Calculated properties

formula; symmetry; system; functional; result
rhombohedral Y4Te2Se; R-3m, rhombohedral; -; PET-MAD-S 1.6 (machine-learned potential); cell volume per atom 29.2 Å³/atom
rhombohedral yttrium orthoaluminate; R-3c, rhombohedral; +1.5% biaxial strain in the (0001) plane; DFT (r2SCAN); lowest zone-centre optic mode frequency (negative when imaginary) 67.35 cm^-1
orthorhombic Al2Ga2Sb3As; Fmm2, orthorhombic; -; PBE+D3(BJ); m_h* (harmonic average over directions) 0.107 m_0
tetragonal TiZr2HfO8; P-4m2, tetragonal; at 16 GPa; DFT (PBEsol); cell volume per atom 10.0 Å³/atom
antimony(III) sulfide; -; two-dimensional (2D) nanosheet; DFT (LDA); in-plane ⟨Y_2D⟩ 79.37 N/m
rhombohedral PbSb2Te4; R-3m, rhombohedral; +1.5% biaxial strain in the (0001) plane; DFT (LDA); "strain energy per atom 3.155 meV per atom; average in-plane stress (tensile positive) 1.058 GPa"
CdSnBr6; R3; -; DFT (LDA); cell volume per atom 28.3 Å³/atom
trigonal Cd3S2Se; P31m, trigonal; -; HSE06@PBE; theoretical E_g (direct) 1.798 eV
Na2LiAsO4; P-6m2; -; revPBE; lowest zone-centre optic mode frequency (negative when imaginary) 105.0 cm^-1
monoclinic In3P2As; Cc, monoclinic; -1% uniaxial strain along [001]; DFT (PBEsol); "strain energy per atom 0.736 meV per atom; axial stress under uniaxial loading (tensile positive) -0.821 GPa"
tetragonal Al11W2Ti3; P4mm, tetragonal; -0.8% uniaxial strain along [110]; PET-OMat-S (machine-learned potential); cell volume per atom 15.5 Å³/atom
Li5Cl4Br; R-3m; -; DFT (PBE); electron effective mass m* 0.46 m_0
monoclinic Sn2Cu2Au3Ag; Pm, monoclinic; -; DFT (PBE); ΔH_f -0.02 eV per atom
LiFeP; P4/nmm; -; rSCAN; theoretical electronic band gap 0.00 eV
ZrSnS4; -; two-dimensional (2D) nanosheet; DFT (PBE); E_vac − E_CBM 6.22 eV
rhombohedral AlFeSc2O6; R3, rhombohedral; -; DFT (PBEsol); net spin moment 0.50 μB per atom
orthorhombic Si2CGe; Pmn21, orthorhombic; -1.5% biaxial strain in the (001) plane; GFN1-xTB (tight binding); "DOS near E_F (about ±0.2 eV) 0.074 states/eV per atom; strain energy per atom 4.298 meV per atom; average in-plane stress (tensile positive) -2.847 GPa"
tetragonal AgLiBaGeSe4; I-4, tetragonal; +3% uniaxial strain along [001], other dimensions held; DFT (r2SCAN); lowest zone-centre optic mode frequency (negative when imaginary) 36.58 cm^-1
cubic Os4LaSb12; Im-3, cubic; -; DFT (r2SCAN); cell volume per atom 24.2 Å³/atom
Li4CoZnIn2; R3m; -1.6% biaxial strain in the (10-10) plane; DFT (r2SCAN); DOS near E_F (about ±0.2 eV) 0.416 states/eV per atom
monoclinic Mo3WO12; Pm, monoclinic; -; vdW-DF; ΔH_f -2.16 eV per atom
cubic Co4NbTa; F-43m, cubic; -; DFT (PBEsol); net spin moment 0.18 μB per atom
monoclinic AlGa5N4P2; Cm, monoclinic; -1% biaxial strain in the (001) plane; MACE-MPA-0 (machine-learned potential); cell volume per atom 14.0 Å³/atom
tetragonal Mg3STe2; I-4m2, tetragonal; -; DFT (PBE); "isotropic shear modulus μ (Hill approximation) 14.03 GPa; modulus of elasticity (Hill average) 37.65 GPa; stiffness matrix element C11 64.64 GPa; stiffness matrix element C12 23.77 GPa; stiffness matrix element C13 34.14 GPa"